First-principles data

formula	system	functional	remark	result
reaction IrCp(CO)2* → Ir(CO)2* + (Cp)* on Ir(211) precovered with 5.5 H per nm²	lateral cell area: 1.82 nm²	harmonic transition-state theory on RPBE//rev-vdW-DF2	an adsorbate's ring lies on the surface, and has nearly left its metal; the saddle is mainly another motion than the bond's breaking; may be too fast, as any rise to the separated fragments isn't counted	log10 of the forward rate constant in s⁻¹ (200 °C) 12.3; log10 of the forward rate constant in s⁻¹ (300 °C) 12.5; log10 of the forward rate constant in s⁻¹ (400 °C) 12.6
reaction Al(N(CH3)2)I2* → AlI2* + N(CH3)2* on Al/Cu-terminated η2-CuAl(001) (axes b < c < a)	-	harmonic transition-state theory on RPBE//rev-vdW-DF2	the saddle has no imaginary mode on a rigid slab	log10 of the forward rate constant in s⁻¹ (200 °C) 5.0; log10 of the forward rate constant in s⁻¹ (300 °C) 6.5; log10 of the forward rate constant in s⁻¹ (400 °C) 7.6; log10 of the backward rate constant in s⁻¹ (300 °C, per site at unit coverages) 9.7; log10 of the reaction probability per collision from the gas (300 °C) -0.3
reaction Co(tmeda)Cl2* → Co(tmeda)Cl* + Cl* on Co/Si-terminated CoSi2(110)	tmeda: tetramethylethylenediamine	harmonic transition-state theory on RPBE//rev-vdW-DF2	-	log10 of the forward rate constant in s⁻¹ (200 °C) 12.8; log10 of the forward rate constant in s⁻¹ (300 °C) 12.9; log10 of the forward rate constant in s⁻¹ (400 °C) 12.9; log10 of the backward rate constant in s⁻¹ (300 °C, per site at unit coverages) 5.5; log10 of the reaction probability per collision from the gas (300 °C) -7.3
reaction of adsorbed cyclo[CCCH2CHCHCHCHCH] with adsorbed O to adsorbed cyclo[CCCH2CHCCHCHCH] and OH on Rh(100)	-	harmonic transition-state theory on optB88-vdW//rev-vdW-DF2	the same calculation in rev-vdW-DF2 missed its lab check on barriers	log10 of the forward rate constant in s⁻¹ (200 °C, per site at unit coverages) -1.0; log10 of the forward rate constant in s⁻¹ (300 °C, per site at unit coverages) 1.4; log10 of the forward rate constant in s⁻¹ (400 °C, per site at unit coverages) 3.1; log10 of the backward rate constant in s⁻¹ (300 °C, per site at unit coverages) 1.9